Calculated properties

compound & symmetry & case & theory & remark & result \\
\hline
cubic lithium cesium molybdate & - & magnesium substituting for lithium (Mg$_{\mathrm{Li}}$), site fraction 1/4 & GGA-PBEsol & doubtful: the moment doesn't fit the electron count, so bands are partly filled on this k-mesh & total spin moment per cell 0.769 μB; largest on-site spin moment 0.074 μB \\
cubic aluminium phosphide & - & tellurium substituting for phosphorus (Te$_{\mathrm{P}}$), site fraction 1/16 & rSCAN & doubtful & total spin moment per cell 0.110 μB; largest on-site spin moment 0.002 μB \\
Zn2SiO4 & I-42d & Sb substituting for Si, 1 in 4 & PW91 & doubtful: the cell isn't fully relaxed & total spin moment per cell 0.926 μB; largest on-site spin moment 0.190 μB \\
hafnium diselenide & - & phosphorus substituting for selenium (P$_{\mathrm{Se}}$) in a sheet, in-plane strain ε$_{xx}$ = ε$_{yy}$ = -0.8%, 7.14% P & HSE06 & doubtful: differences from other cells or methods may come from unequal k-meshes, smearings or other settings & total spin moment per cell 0.000 μB; largest on-site spin moment 0.000 μB \\
Ga$_{5}$AlPAs$_{5}$ & P3m1, No. 156 & tellurium substituting for arsenic (Te$_{\mathrm{As}}$) (site 4 of 5), 20% Te substitution & WC & doubtful & total spin moment per cell 0.001 μB; largest on-site spin moment 0.000 μB \\
In$_{5}$GaP$_{4}$As$_{2}$ & P1, No. 1 & neutral phosphorus-site vacancy (V$_{\mathrm{P}}$) (site 2 of 4), 24-atom supercell & B3LYP & doubtful & total spin moment per cell 0.500 μB; largest on-site spin moment 0.070 μB \\
chromium(III) oxide & R$\bar{3}$c, No. 167 & neutral lithium interstitial (Li$_{\mathrm{i}}$), 40-atom supercell & r²SCAN & doubtful & total spin moment per cell 0.000 μB; largest on-site spin moment 2.312 μB \\
IGZO & R3m, No. 160 & neutral zinc-site vacancy (V$_{\mathrm{Zn}}$), 28-atom supercell & PBE+D3 & - & total spin moment per cell 2 μB; largest on-site spin moment 0.500 μB \\
NiMoP$_{2}$ & P6$_{3}$/mmc, No. 194 & manganese substituting for molybdenum (Mn$_{\mathrm{Mo}}$), site fraction 1/8 & r²SCAN & doubtful & total spin moment per cell 2.056 μB \\
LaYGeO$_{5}$ & Pc, No. 7 & arsenic substituting for oxygen (As$_{\mathrm{O}}$) (site 4 of 10), site fraction 1/20 & optB88-vdW & - & total spin moment per cell 1 μB; largest on-site spin moment 0.626 μB \\
Mn$_{3}$SnN & R$\bar{3}$m, No. 166 & phosphorus substituting for nitrogen (P$_{\mathrm{N}}$), site fraction 1/6 & HSE06 & - & total spin moment per cell 0.000 μB; largest on-site spin moment 3.360 μB \\
K2NiF4 & I4/mmm & neutral K interstitial, 28-atom cell & GGA-PBEsol & doubtful & total spin moment per cell 0.085 μB; largest on-site spin moment 1.418 μB \\
CoZn$_{3}$O$_{4}$ & Pm, No. 6 & magnesium substituting for zinc (Mg$_{\mathrm{Zn}}$) (site 3 of 3), site fraction 1/12 & GGA-PBEsol & - & total spin moment per cell 0.000 μB; largest on-site spin moment 2.212 μB \\
GeSi$_{2}$ & P3m1, No. 156 & arsenic substituting for silicon (As$_{\mathrm{Si}}$) (next to 3 Ge and 1 Si), site fraction 1/16 & B3LYP & doubtful & total spin moment per cell 0.500 μB; largest on-site spin moment 0.006 μB \\
Ag$_{2}$ClBr & R$\bar{3}$m, No. 166 & mercury substituting for silver (Hg$_{\mathrm{Ag}}$), site fraction 1/14 & LDA & doubtful & total spin moment per cell 0.000 μB; largest on-site spin moment 0.000 μB \\
aluminum thiophosphate & I$\bar{4}$, No. 82 & neutral antisite aluminum on the phosphorus sublattice (Al$_{\mathrm{P}}$), 30-atom supercell & LDA & - & total spin moment per cell 1.997 μB; largest on-site spin moment 0.212 μB \\
InGa$_{3}$Se$_{3}$S & P3m1, No. 156 & lead substituting for indium (Pb$_{\mathrm{In}}$), site fraction 1/4 & PBE+D3(BJ) & doubtful: the moment doesn't fit the electron count, so bands are partly filled on this k-mesh & total spin moment per cell 0.556 μB; largest on-site spin moment 0.082 μB \\
BTO & Pm, No. 6 & neutral oxygen-site vacancy (V$_{\mathrm{O}}$) (next to 1 Ti), 30-atom supercell & GGA-PBEsol & doubtful: the moment doesn't fit the electron count, so bands are partly filled on this k-mesh & total spin moment per cell 1.236 μB; largest on-site spin moment 0.148 μB \\
ReO3-type tungsten(VI) oxide & - & nitrogen substituting for oxygen (N$_{\mathrm{O}}$), site fraction 1/24 & GGA-PBEsol & - & total spin moment per cell 1.07 μB; largest on-site spin moment 0.263 μB \\
orthorhombic calcium chloride & Pnnm, No. 58 & antimony substituting for calcium (Sb$_{\mathrm{Ca}}$), 25% Sb substitution & r²SCAN & - & total spin moment per cell 1 μB; largest on-site spin moment 0.398 μB \\
zinc-blende germanium carbide & F$\bar{4}$3m, No. 216 & phosphorus substituting for carbon (P$_{\mathrm{C}}$), 6.25% P substitution & PBEsol+D3(BJ) & doubtful & total spin moment per cell 0.032 μB; largest on-site spin moment 0.001 μB \\
MgZnO2 & P3m1 & neutral Zn vacancy, under +2% of biaxial strain in the (0001) plane, 36-atom cell & GGA-PBE & - & total spin moment per cell 2 μB; largest on-site spin moment 0.294 μB \\
In$_{5}$P$_{4}$As & Cm, No. 8 & neutral indium-site vacancy (V$_{\mathrm{In}}$) (site 3 of 5), 30-atom supercell & GGA-PBE & doubtful: the moment doesn't fit the electron count, so bands are partly filled on this k-mesh & total spin moment per cell 1.305 μB; largest on-site spin moment 0.227 μB \\
lithium indium oxide & P4/nmm, No. 129 & manganese substituting for lithium (Mn$_{\mathrm{Li}}$), (001) biaxial strain ε$_{∥}$ = +1.5% (ordered-cell indexing), 12.5% Mn & PBE+D3(BJ) & doubtful: the moment doesn't fit the electron count, so bands are partly filled on this k-mesh & total spin moment per cell 4.83 μB; largest on-site spin moment 4.092 μB \\